## hexagonal Gd₅CuSb₃ in P6₃/mcm, No. 193
PBE results
largest local moment: 7.31 μB
μ0M: 1.84 T
absolute spin polarisation at the Fermi level: 23 %
min(E_non-FM) − EFM: 15 meV per magnetic atom